{"compound": "α-GaN", "system": "Sn-F pair (Sn_Ga–F_N), charge state +1, C1 symmetry, close to Cs", "method": "r²SCAN", "interatomic distance d_F–Ga from the defect F, averaged over 2 adjacent Ga atoms [Å]": 2.030, "total spin magnetic moment [μB]": 0}